Within DFT (PBE), ε-Hf3N2 (+2% uniaxial strain along [0001]) is found to have a ⟨ε⊥⟩ of -0.464 %.